- Ca4MgAg3 in P4/mmm, neutral Ag vacancy (site 3 of 3), 32-atom cell, from the pure elements: DFT-PBEsol defect formation energy 0.70 eV
- ScNi4Zn in F-43m, V_Ni[0] defect, 24-atom cell, from the pure elements: DFT (LDA) (remark: doubtful: it includes the strain energy of another functional's geometry) defect formation energy 2.15 eV
- La6NiSn2 in P31m, V_Sn[0] defect, 27-atom cell, from the pure elements: PET-OMAD-S (machine-learned potential) defect formation energy 2.25 eV
- Sr2CaPbSe4 in P2/m, V_Sr[0] defect (site 2 of 2), 32-atom cell, from the pure elements: DFT-PBEsol defect formation energy 6.41 eV
- Zr5In3 in P63/mcm, Zr_i[0] defect, 32-atom cell, Zr-rich: r²SCAN+SOC defect formation energy 1.45 eV
- ScAgP2O7 in C2, Cu_i[0] defect, 33-atom cell, from the pure elements: DFT (r2SCAN) (remark: doubtful: it includes the strain energy of another functional's geometry) defect formation energy 4.12 eV
- Ga3NAs2 in Pmm2, V_As[0] defect (site 1 of 3), 24-atom cell, from the pure elements: DFT (LDA) (remark: doubtful: it includes the strain energy of another functional's geometry) defect formation energy 2.41 eV
- La2PbSnO6 in R3, V_La[0] defect (site 2 of 2), 40-atom cell, from the pure elements: hybrid DFT (HSE06) (remark: doubtful: it includes the strain energy of another functional's geometry) defect formation energy 10.31 eV
- CsCl-type CoFe, Fe_Co[0] defect, 32-atom cell, Fe-rich: PET-OMat-S (machine-learned potential) defect formation energy -0.13 eV
- Ta2W3MoN6 in P3m1, V_N[0] defect (next to 4 W), 48-atom cell, from the pure elements: DFT (r2SCAN) defect formation energy 0.91 eV
- Cd5Zn3S7Te in Cm, V_S[0] defect (site 5 of 5), 32-atom cell, from the pure elements: MACE-MPA-0+D3(BJ) (machine-learned potential) defect formation energy 2.89 eV
- V6IrAu in Pm-3, neutral Au-on-V antisite, 32-atom cell, from the pure elements: DFT (r2SCAN) defect formation energy 1.03 eV
- Y2Pd3AgAl4 in P-4m2, neutral Pd vacancy (4-fold site), 30-atom cell, from the pure elements: DFT (r2SCAN) defect formation energy 2.38 eV
- In2AlN2As in Imm2, neutral F interstitial, 30-atom cell, from the pure elements: hybrid DFT (HSE06) (remark: doubtful: it includes the strain energy of another functional's geometry) defect formation energy -2.21 eV
- Cs4AsI in R-3m, neutral As vacancy, 24-atom cell, from the pure elements: hybrid DFT (HSE06) (remark: doubtful: it includes the strain energy of another functional's geometry) defect formation energy 2.03 eV
- Cd2HgZnS4 in I-4, Zn_Hg[0] defect, 32-atom cell, from the pure elements: DFT (r2SCAN) defect formation energy -1.43 eV